First-principles data

r2SCAN+rVV10 run on YPt2(100) deposited on PdSe(001) finished: shortest distance across = 2.55 Å, interface dipole = -1.77 eV
r2SCAN+rVV10 run on R-3m Bi(01-12) on Pa-3 MgSe2(100) finished: shortest distance across = 3.19 Å, interface dipole = -0.26 eV
r2SCAN+rVV10 run on Mo3Ge(100) deposited on NiTiO3(10-11) finished: shortest distance across = 2.12 Å, interface dipole = -0.17 eV
r2SCAN+rVV10 run on MgGeAs2(001) deposited on Ge(100), fit 3 finished: shortest distance across = 2.46 Å
r2SCAN+rVV10 run on ZrGe(010) deposited on Ta2O5(100) finished: shortest distance across = 2.13 Å, interface dipole = -0.91 eV
r2SCAN+rVV10 run on Mo2N(001) deposited on cubic ZrO2(111) finished: shortest distance across = 2.08 Å, interface dipole = -0.21 eV
r2SCAN+rVV10 run on Fm-3m Ag(110) on P-4m2 AlGaAs2(100) [zincblende (110)] finished: shortest distance across = 2.55 Å, interface dipole = -0.44 eV
r2SCAN+rVV10 run on I4/mcm Ta5Ge3(110) on P-4m2 InGaSb2(100) [zincblende (110)] finished: shortest distance across = 2.53 Å, interface dipole = -0.27 eV